First-principles data

With PBEsol at r2SCAN's lattice, we obtain for P on N's site next to S on N's site in wurtzite GaN (P63mc) (charge +1, C1 symmetry, local vibrational mode: the 2nd highest of 3, in a phonon gap) (remark: its lab check passed, but had no case like this) a ν_harm of 470 cm^-1.

Calculations on gaseous CuCl(OH) (name: chloro(hydroxo)copper) with binary-encounter-Bethe (BEB) theory on G0W0 levels//ωB97X-D3(BJ) (remark: not checked against measurements) yield an electron-impact ionization rate constant (Maxwellian EEDF, Te = 2 eV) of 1.3e-16 m³/s, an electron-impact ionization rate constant (Maxwellian EEDF, Te = 3 eV) of 1.3e-15 m³/s, an electron-impact ionization rate constant (Maxwellian EEDF, Te = 5 eV) of 9.1e-15 m³/s and an electron-impact ionization rate constant (Maxwellian EEDF, Te = 10 eV) of 5e-14 m³/s.

Calculations on InGaZnO4 (R3m) with [Si_Ga] = 4.9×10²⁰ cm⁻³ (4% of all Ga sites) (gallium and zinc occupying different crystal layers, neutral dopant superlattice, r2SCAN cell parameters of the undoped host, SOC excluded) with r2SCAN meta-GGA (remark: not checked against measurements) yield an EF − EC (rigid-band approximation, undoped host at the same electron concentration) of 0.788 eV and a rigid-band density of states at the Fermi level of the undoped host at the same electron concentration of 1.1e+21 per eV per cm³.

Calculations on an O atom (in C5CrO5; bonded to C; accepting an H bond from O; one of 4 alike) of the adsorbed product of the step Cr(CO)6 → Cr(CO)5* + CO on silanol-terminated SiO2 (α-cristobalite, (101) face) with 4.9 single ≡Si–OH sites per nm² (adsorbed at a surface density of 0.61 × 10¹⁴ per cm²) with PBEsol ΔSCF on r2SCAN+rVV10 geometries (remark: not checked against measurements; the product may have lower forms) yield a ΔBE(O 1s) vs. O bonded to C in Cr(CO)6(g) of -1.09 eV.

Calculations on a single interstitial Co atom in a-TeO2 (EF halfway between the valence and conduction band edges) with r2SCAN meta-GGA (remark: not checked against measurements; a learned potential made the glass) yield an energetically favored charge state of 2 e.

With binary-encounter-Bethe (BEB) theory on G0W0 levels//ωB97X-D3(BJ), we obtain for gaseous ZnF2 (name: zinc difluoride) (remark: this method missed its lab check) a maximum total EI cross section of 5.39 Å².

Calculations on a Cl atom (in ClH2Si; bonded to Si) of the adsorbed product of the step SiH2Cl2 → SiH2Cl* + Cl* on clean (110) surface of copper (adsorbed at a surface density of 0.93 × 10¹⁴ per cm²) with RPBE ΔSCF on r2SCAN+rVV10 geometries (remark: its lab check passed, but had no case like this; the product may have lower forms) yield a Cl 2p3/2 binding energy (referenced to the Fermi level, calibrated to one measured line) of 198.99 eV.

Calculations on the reaction Al(CH3CN)* + CH3CN(g) → Al(CH3CN)2* at a top Al atom (originally bonded to 6 F) on (01-12) surface of α-AlF3 at its hexacoordinate site (simulation cell with a 1.92 nm² cross-section parallel to the surface) with RPBE//r2SCAN+rVV10 (remark: not checked against measurements; a state may be metastable) yield a ligand uptake energy (negative = exothermic) of 0.33 eV.

Calculations on CH3CCH* on Ir(100) with optB88-vdW//rev-vdW-DF2 (remark: the same calculation in rev-vdW-DF2 missed its lab check) yield an E_ads (negative if bound) of -3.55 eV and a formation energy w.r.t. CH4(g) + H2(g) of 1.22 eV.

With rev-vdW-DF2//r2SCAN+rVV10, we obtain for the etch step (*Ge)2(*GeH)Ge• + CF4(g) → (*Ge)2(*GeH)GeF + CF3(g) (the dangling bond taking F from CF4) on Ge(100)-(2×1):H with one H per dimer atom (computational cell spanning 1.28 nm² in the surface plane) (remark: r2SCAN+rVV10 missed its lab check on barriers; semilocal DFT tends to lower or remove radicals' barriers) an E_act (adsorbed reactants → TS) of 1.30 eV, a TS energy relative to isolated reactants of 1.14 eV, a reverse barrier height measured from the adsorbed product state of 0.54 eV and an overall activation energy (maximum energy rise from any state to any later state, desorption included) of 1.30 eV.

Calculations on a recoiling Sb atom in Sb2Te3 (tetradymite structure, bonded to 6 Te, 140-atom cell at 0 K, at r2SCAN+rVV10's lattice, kicked about 3° off [11-20], 43° from pointing at a bonded neighbour, on a line that passes 0.2 Å from the Sb atom 4.3 Å ahead, one trajectory after a recoil of 7.57 eV) with r2SCAN meta-GGA (remark: not checked against measurements) yield a stored defect energy after relaxation of 2.30 eV.

Calculations on an O vacancy holding one H (charge 0; as H on metal; the missing O was bonded to 2 In and 1 Zn; nearest metals In at 2.0 Å, In at 2.0 Å, Zn at 2.2 Å, Ga at 2.9 Å and Ga at 3.0 Å) in amorphous InGaZnO4 with r2SCAN meta-GGA (remark: not checked against measurements; a learned potential made the glass; it may ionize in a larger cell; this form is never the stable one in HSE06) yield a standard deviation of the full EPR spectrum due to In, Ga and H hyperfine splittings of 297.5 mT, a root-mean-square width of the entire electron spin resonance spectrum arising from indium, gallium and hydrogen hyperfine interactions (neglecting the nucleus that broadens it most) of 142.7 mT and a spin participation ratio (as a fraction of a cell of about 170 atoms) of 0.059.